Computed values

Formula; Symmetry; System; Functional; Substitution energy [eV]
MoAlGe; P3₂12, no. 153; Ga substituting for Ge (Ga(Ge)), substitution level 1/9; PET-OMAD-S (machine-learned potential); 0.43